A neutral Cu-on-Sb antisite (Cu(Sb)) in Cu₂Co₂AsSb (space group P4mm) (24-atom host supercell, chemical potentials taken from the elemental phases) was studied in PET-OMat-S (machine-learned potential), where its formation energy equals 1.23 eV.

An isolated sheet of BN (space group P6̄m2) (2L) was studied in HSE06 hybrid DFT (remark: doubtful), where its ionization potential equals 6.68 eV.

Within DFT-LDA, a neutral S-on-P antisite (S(P)) in MnPS₃ (space group C2/m) (30 atoms/cell) is found to have a net spin moment of the cell of 1 μB and a largest spin moment on one atom of 4.493 μB.

The (0001) surface plane of W₃Mo intermetallic (space group R3̄m) (4.6 Å thick film) was studied in r2SCAN meta-GGA, where its work function equals 3.98 eV.

Within DFT (PBEsol), LuScSi₂O₇ (space group C2) is found to have a longitudinal speed of sound in a polycrystal of 7.121 km/s, a transverse speed of sound in a polycrystal of 3.727 km/s and an elastic Debye temperature of 542.3 K.

Within PW91, O-site N (N(O)) (site 2 of 2) in SiO₂ (space group P6₃22) (1 of 24 replaced) (remark: doubtful: it includes the strain energy of another functional's geometry) is found to have a substitution energy of 5.46 eV.

the (0001) corundum-type In₂O₃ surface (space group R3̄c) (12.1 Å thick film) was studied in rVV10 (remark: doubtful: it includes the strain energy of another functional's geometry), where its surface energy equals 1.47 J/m2.

WSeTe (space group P6₃mc) was studied in HSE06@PBE, where its calculated smallest direct gap equals 1.744 eV.

Within DFT (PBEsol), Ga2Al2BiAs3 (space group Fmm2) is found to have a formation energy of -0.23 eV/atom.

Within HSE03, a sheet of Hf2Sn2Se3S5 (space group Cm) (2 layers) (remark: doubtful) is found to have an ionization potential of 6.50 eV.

K (space group Im-3m) was studied in r2SCAN meta-GGA, where its density of states within about 0.2 eV of the Fermi level equals 0.702 states/eV per atom and its mean Fermi velocity equals 8.991 10⁵ m/s.

Within DFT (PBEsol), Si-site Sb (Sb(Si)) (site 4 of 7) in GeSi₇ (space group P2₁/m) (1 of 28 replaced) is found to have a calculated gap between filled and empty levels of 0.000 eV.

Within DFT (PBE), the (112̄0) In₃PAsSb surface (space group P3m1) (8.7 Å thick film) is found to have an ionization potential of 4.86 eV.

Sn₂S₃Te (space group P3m1) was studied in PBE+D3(BJ), where its lattice constant a equals 3.748 Å and its lattice constant c equals 11.94 Å.

Within PBE+D3(BJ), Bi₂Sb₂Te₅Se (space group Cm) is found to have a volume of 31.7 Å³/atom.

Within r2SCAN+rVV10, an isolated sheet of SnGeSe₄ (space group P2/m) (layer count 1) is found to have an ionization potential of 6.09 eV.

Sn2CdSeTe2 (space group P21/m) was studied in MACE-MPA-0 (machine-learned potential), where its formation energy equals -0.35 eV/atom.

Within DFT (PBE), fcc Ni is found to have a lattice constant a of 3.519 Å. In the lab, Ni (Fm-3m) shows a = 3.524 Å (fcc).

Within DFT (PBE), RuMo intermetallic (space group R3̄m) is found to have a volume of 14.8 Å³/atom.

Within WC, a neutral Ge-site vacancy (V(Ge)) (site 2 of 7) in Ge₇Si₅ (space group P3m1) (48 atoms/cell) (remark: doubtful: the moment doesn't fit the electron count, so bands are partly filled on this k-mesh) is found to have a net spin moment of the cell of 0.665 μB and a largest spin moment on one atom of 0.149 μB.

Within DFT-LDA, a neutral Mo-site vacancy (V(Mo)) (next to 3 S and 3 Te) in W₂Mo₂S₇Te (space group P3m1) (36 atoms/cell) is found to have a calculated gap between filled and empty levels of 0.000 eV.

An isolated sheet of Sb₂STe₂ (space group R3m) (layer count 1) was studied in r2SCAN+D3(BJ) (remark: doubtful), where its electron affinity equals 3.97 eV.

Sb substituting for Sn (next to 5 S and 1 Se) in a sheet of Sn2S3Se (1 in 12) was studied in r2SCAN meta-GGA, where its work function equals 5.65 eV.

Al-site In (In(Al)) (site 4 of 5) in WMoAl₁₀ intermetallic (space group P312) (1 of 40 replaced) was studied in r2SCAN meta-GGA, where its density of states within about 0.4 eV of the Fermi level equals 0.184 states/eV per atom.